Q: What does PBEsol give for bcc V?
A: The density of states N(E) averaged over approximately EF ± 0.2 eV is 1.725 states/eV per atom, the average vF is 4.037 10⁵ m/s, the G_Hill is 41.76 GPa, the Young's modulus E in the Hill approximation is 117.0 GPa, the elastic stiffness coefficient c11 is 291.8 GPa and the elastic stiffness coefficient c12 is 149.4 GPa.
When it is measured, the shear modulus is 46.7 GPa (A2), the Young's modulus is 127.6 GPa (isotropic), the C11 is 229 GPa (bcc) and the C12 is 119 GPa (bcc).

Task: estimate the WC result for TiMoVN3 (space group Imm2) (at 6 GPa).
Answer: density of states N(E) averaged over approximately EF ± 0.2 eV 0.616 states/eV per atom

Q: What does rev-vdW-DF2 give for a sheet of MoSnS4?
A: The density of states N(E) averaged over approximately EF ± 0.2 eV is 0.362 states/eV per atom.

Task: estimate the WC result for hexagonal Ni6WTa (space group P-6m2, #187).
Answer: density of states N(E) averaged over approximately EF ± 0.2 eV 0.591 states/eV per atom

Q: What does PW91 give for CrSi2-type VGe2?
A: The density of states N(E) averaged over approximately EF ± 0.2 eV is 0.631 states/eV per atom.

Q: What does PBE give for hexagonal TiP (space group P63/mmc, #194) (remark: doubtful: the average over energy may be far from the value at the Fermi level itself, and can even change the other way)?
A: The density of states N(E) averaged over approximately EF ± 0.2 eV is 0.360 states/eV per atom.

Q: What does PBEsol give for monoclinic NiTiHf2Si4 (space group Pm, #6)?
A: The density of states N(E) averaged over approximately EF ± 0.2 eV is 0.492 states/eV per atom.

Q: What does PBE give for Ni2GeSi (space group Pmn21)?
A: The density of states N(E) averaged over approximately EF ± 0.2 eV is 0.277 states/eV per atom.

Task: estimate the revPBE result for Hg2AsI (space group R3m).
Answer: density of states N(E) averaged over approximately EF ± 0.2 eV 0.080 states/eV per atom

Task: estimate the WC result for tetragonal CoFeLa2Si2 (space group P-4m2, #115) ((001) biaxial strain, ε = -2.25%) (remark: doubtful: the average over energy may be far from the value at the Fermi level itself, and can even change the other way).
Answer: density of states N(E) averaged over approximately EF ± 0.2 eV 0.504 states/eV per atom

Q: What does AM05 give for tetragonal AlRuLa2O6 (space group P4/mmm, #123)?
A: The density of states N(E) averaged over approximately EF ± 0.2 eV is 0.280 states/eV per atom.

Task: estimate the PBEsol result for W3Ti (space group Cmmm) (on the lattice of W3Mo).
Answer: density of states N(E) averaged over approximately EF ± 0.2 eV 0.768 states/eV per atom, average vF 4.712 10⁵ m/s, directionally averaged bare plasma frequency 6.555 eV and (ρλ)_avg over directions 7.516 10⁻¹⁶ Ω m²

Q: What does PBE+D2 give for cubic MoNb (space group Pm-3m, #221)?
A: The density of states N(E) averaged over approximately EF ± 0.2 eV is 0.586 states/eV per atom, the average vF is 8.378 10⁵ m/s and the energy difference ΔE with respect to the P2/m phase is -58.99 meV atom⁻¹.

Task: estimate the SCAN result for trigonal PbGe2SnTe5 (space group P3m1, #156).
Answer: density of states N(E) averaged over approximately EF ± 0.2 eV 0.464 states/eV per atom

Task: estimate the r2SCAN result for cubic TlSr (space group Pm-3m, #221) ((001) biaxial strain, ε = +1.2%).
Answer: density of states N(E) averaged over approximately EF ± 0.2 eV 0.528 states/eV per atom, average vF 8.659 10⁵ m/s, strain energy 1.837 meV atom⁻¹ and average in-plane stress (σxx + σyy)/2 (tensile > 0) 0.638 GPa

Task: estimate the LDA result for trigonal CuGe2SnO5 (space group P3m1, #156) (+0.75% strain applied along the [1-100] axis).
Answer: density of states N(E) averaged over approximately EF ± 0.2 eV 0.285 states/eV per atom

Task: estimate the LDA result for MgMn (space group Pm-3m) (on the lattice of LiMg).
Answer: density of states N(E) averaged over approximately EF ± 0.2 eV 0.967 states/eV per atom, average vF 3.751 10⁵ m/s, near-EF spin polarization -57.38 % and highest spin moment of any atom 3.698 μ_B

Task: estimate the PBEsol result for orthorhombic SbBN2 (space group Pmmn, #59) (4.5 GPa).
Answer: density of states N(E) averaged over approximately EF ± 0.2 eV 0.287 states/eV per atom

Task: estimate the PW91 result for tetragonal HfTiC2 (space group P4/mmm, #123).
Answer: density of states N(E) averaged over approximately EF ± 0.2 eV 0.146 states/eV per atom

Task: estimate the RPBE result for orthorhombic Cd2Sn2SeTe3 (space group Pmm2, #25) (+2.4% strain applied along the [001] axis).
Answer: density of states N(E) averaged over approximately EF ± 0.2 eV 0.205 states/eV per atom

Q: What does LDA give for trigonal AlTaHfC (space group P-3m1, #164)?
A: The density of states N(E) averaged over approximately EF ± 0.2 eV is 0.307 states/eV per atom.

Q: What does PBEsol give for trigonal Sr2GeCrO6 (space group P-3m1, #164)?
A: The density of states N(E) averaged over approximately EF ± 0.2 eV is 0.485 states/eV per atom, the near-EF spin polarization is 100 % and the highest spin moment of any atom is 1.596 μ_B.

Q: What does optB88-vdW give for trigonal GaAuTe2 (space group P-3m1, #164) (at the lattice parameters of AuAlTe2)?
A: The density of states N(E) averaged over approximately EF ± 0.2 eV is 0.495 states/eV per atom and the average vF is 6.744 10⁵ m/s.

Q: What does PBEsol give for cubic AlNi2W (space group Fm-3m, #225) (16 GPa)?
A: The density of states N(E) averaged over approximately EF ± 0.2 eV is 0.607 states/eV per atom.

Task: estimate the PBEsol result for tetragonal SiGe (space group I-4m2, #119).
Answer: density of states N(E) averaged over approximately EF ± 0.2 eV 0.363 states/eV per atom and average vF 13.40 10⁵ m/s

Task: estimate the LDA result for La3Tl (space group Pm-3m) (-1.2% biaxial strain in the (001) plane).
Answer: density of states N(E) averaged over approximately EF ± 0.2 eV 1.409 states/eV per atom and average vF 2.713 10⁵ m/s

Q: What does PBEsol give for tetragonal CuNi6Co (space group P4/mmm, #123) (-1.6% strain applied along the [001] axis)?
A: The density of states N(E) averaged over approximately EF ± 0.2 eV is 1.174 states/eV per atom, the near-EF spin polarization is -71.73 %, the highest spin moment of any atom is 1.824 μ_B and the strain energy is 1.749 meV atom⁻¹.

Task: estimate the PBEsol result for rhombohedral CSi4 (space group R3m, #160).
Answer: density of states N(E) averaged over approximately EF ± 0.2 eV 0.166 states/eV per atom

Q: What does r2SCAN give for tetragonal Cu2SnZnO4 (space group I4mm, #107)?
A: The density of states N(E) averaged over approximately EF ± 0.2 eV is 0.256 states/eV per atom.

Q: What does LDA give for Sn3C2 (space group R3m)?
A: The density of states N(E) averaged over approximately EF ± 0.2 eV is 0.206 states/eV per atom.

Task: estimate the WC result for γ''-FeN.
Answer: density of states N(E) averaged over approximately EF ± 0.2 eV 0.638 states/eV per atom and average vF 3.728 10⁵ m/s

Task: estimate the PBEsol result for La2CuTiS6 (space group Fm-3m).
Answer: density of states N(E) averaged over approximately EF ± 0.2 eV 0.293 states/eV per atom